Q: What does r2SCAN with HSE06 band edges give for O vacancy in Sn5W8O22 (P63/m) (site 2a at 0 0 0.25, in the growth that favours it most)?
A: The defect formation energy at mid-gap is 0.97 eV.